one-shot HSE06 on r²SCAN+rVV10 orbitals and geometries predicts that an isolated slab with 6 metal-atom layers built from bulk P21/c ZrO2 in the (010) orientation (with 1 NH3 taken up on each face per 27 Å² cell) (remark: not checked against measurements; sensitive to the arrangement of H; the k-mesh can miss a band edge) has an ionization energy averaged over both surfaces of 6.95 eV, a mean electron affinity of the two faces of 1.90 eV and a calculated energy band gap (counting any surface states) of 5.0 eV.
harmonic transition-state theory on RPBE//rev-vdW-DF2 gives the reaction RuF* → Ru* + F* on Ru(0001) precovered with 23.6 B per nm² (1.02 nm² cell) (remark: the layer has a lower arrangement that the search missed; the search may have missed a lower arrangement of the layer; only an estimate, as no saddle converged) a decadic logarithm of the forward rate coefficient in s⁻¹ at 200 °C of 12.9, a decadic logarithm of the forward rate coefficient in s⁻¹ at 300 °C of 12.8 and a decadic logarithm of the forward rate coefficient in s⁻¹ at 400 °C of 12.8.
r²SCAN on r²SCAN+rVV10 geometries gives the Yb-on-Li substitutional defect at the 180° ferroelectric domain wall parallel to (11-20) in R3c LiNbO3 (the Y wall, charge +2, defect at (0.25, 0.25, 0.25) of the non-polar parent's rhombohedral cell, one defect per 82 Å² of wall) (remark: not checked against measurements) a ΔE‡ for motion of the undefected domain wall, same area of wall of 0.214 eV.
LAK on r²SCAN geometries gives an O atom (bonded to 1 In, 1 Ga and 1 Zn; 2.99 Å from the defect) at interstitial H (charge -1; as a hydroxyl; nearest metals Zn at 2.6 Å, Ga at 2.6 Å, Ga at 2.7 Å, In at 3.3 Å and In at 3.3 Å) in amorphous InGaZnO_x (In/Ga/Zn molar ratio 1/3/2) (remark: such values missed their lab check; a learned potential made the glass; metals trap two of the electrons, and in HSE06 such forms are almost never as stable as charge +1) a ¹⁷O quadrupolar coupling constant C_Q of 4.05 MHz.
ωB97X-D3(BJ) gives gaseous GeMe3⁺ (singlet, cation of: trimethylgermanium) a r(Ge-C) (center to ligand) of 1.906 Å and a θ(C–Ge–C) of 120 °.
rev-vdW-DF2 predicts that the reaction CH3* + O* → CH2* + OH* on Ni(111) (remark: not checked against measurements) has a ΔEr (each adsorbed species calculated separately) of 0.24 eV.
r²SCAN+rVV10 gives the reaction Ru(tmm)(CO)3 → Ru(tmm)(CO)2* + CO* (Ru(tmm)(CO)3 = tricarbonyl(trimethylenemethane)ruthenium) at a full inhibitor layer of hexafluoroacetylacetone (enol) (bound by Hhfac → C5HO2F6* + ½ H2; 2.7 per nm²), less one molecule per cell, on bare Cu(111) (1.48 nm² cell) (remark: not checked against measurements; the inhibitors move aside, over an unknown barrier) a transition-state energy relative to the separated reactants of -0.90 eV, a barrier height measured from the adsorbed state of 0.38 eV, a transition-state energy difference between the inhibited and uninhibited surfaces (inhibited − uninhibited, each at its best site) of -0.14 eV and a reaction energy from the separated reactants to the adsorbed products of -1.51 eV.
HSE06 gives a Sn-for-Hf substitution in monoclinic hafnium oxide in No. 14 (charge +1, spin 1/2, about C1 symmetry, nucleus: Hf with 7 O at 2.04 to 2.24 Å, 2.24 Å from the atom with the most spin) (remark: the isotropic part lacks core polarization) an A_iso(¹⁷⁷Hf) of -14.2 MHz and a ¹⁷⁷Hf dipolar HFC A_dip (A∥ = A_iso + 2A_dip) of -0.71 MHz.
r²SCAN+rVV10 with PBEsol's Born charges and ε∞ gives AgNbO3 in P21/c (remark: this method missed its lab check) a low-frequency dielectric constant (at 0 K) of 67.
ωB97M-V//r²SCAN+rVV10 predicts that the reaction O-H* + Hf(NMe2)4 → O-Hf(NMe2)3* + HNMe2 (Hf(NMe2)4 = tetrakis(dimethylamido)hafnium) at a full inhibitor layer of acetic acid (bound by AcOH + OH* → C2H3O2* + H2O; 3.4 per nm²) on amorphous SiO2 with 4.1 OH per nm² (1.45 nm² cell) (remark: not checked against measurements; from a constrained structure, not a true saddle; one patch of a glass that a learned potential made; the slab has a lower form) has a transition-state energy relative to the separated reactants of -0.01 eV and a barrier height measured from the adsorbed state of 1.17 eV.
LAK on r²SCAN geometries predicts that an O atom (bonded to 2 In and 1 Ga; 3.80 Å from the defect) at an O vacancy (charge 0; the missing O was bonded to 2 In and 1 Zn; nearest metals In at 1.7 Å, In at 2.0 Å, Zn at 2.6 Å, Ga at 3.4 Å and Ga at 3.7 Å) in non-crystalline InGaZnO4 (remark: such values missed their lab check; a learned potential made the glass) has a ¹⁷O quadrupolar coupling constant C_Q of 2.95 MHz.
harmonic transition-state theory on optB88-vdW//rev-vdW-DF2 predicts that SiH4* + Br* → SiH3* + HBr* on Si-terminated TaSi2(10-12) (remark: the same calculation in rev-vdW-DF2 missed its lab check on barriers; only an estimate, as no saddle converged) has a common logarithm of the rate constant of the forward reaction in s⁻¹ per site, at 200 °C and unit coverages of -2.1, a common logarithm of the rate constant of the forward reaction in s⁻¹ per site, at 300 °C and unit coverages of 0.7, a common logarithm of the rate constant of the forward reaction in s⁻¹ per site, at 400 °C and unit coverages of 2.7 and a log10 of the reverse reaction rate per site in s⁻¹ at unit coverages and 300 °C of 7.9.
LDA predicts that a perovskite-type SrTiO3/BaZrO3 superlattice with (110) interfaces (1 and 1 cation planes in turn, stress-free, space group Fmm2, pseudocubic axes a ≤ b, single domain at 0 K and fixed strain) (remark: the same calculation in r2SCAN+rVV10 missed its lab check; the cell is polar, so this may be a frozen ferroelectric's response; omits the quantum motion that keeps real SrTiO3 non-polar) has an εr (E ⊥ layers, between ±1 MV/cm) of 55.2, an out-of-plane ΔP at E = 1 MV/cm of 4.80 μC cm⁻² and a stored energy density at an out-of-plane field of 1 MV/cm of 2.39 J/cm³.
r²SCAN+rVV10 gives the reaction N-H* + AlHMe2 → N-AlMe2* + H2 (AlHMe2 = hydridodimethylaluminium) on a-Si3N4 surface bearing 4.3 NH2 groups and 4.3 NH groups per nm² (1.16 nm² cell) (remark: its edge-sharing tetrahedra may be unusually reactive; one patch of a glass that a learned potential made; the slab has a lower form) a d_Al-N (new bond, product state) of 1.85 Å.
ωB97M-V//ωB97X-D3(BJ) predicts that the SiH3⁻ + As(SiH3) fragmentation channel in DEA to gaseous As(SiH3)2 (remark: not checked against measurements) has a 0 K thermochemical threshold energy of 1.24 eV.
r²SCAN+rVV10 gives Sn-alloyed polar Pca2₁ Hf0.5Zr0.5O2 with Sn on 18.8% of cation sites (stress-free, one quasi-random Hf13Zr13Sn6O64 cell) (remark: not checked against measurements) a calculated energy band gap (counting any defect levels) of 4.1 eV.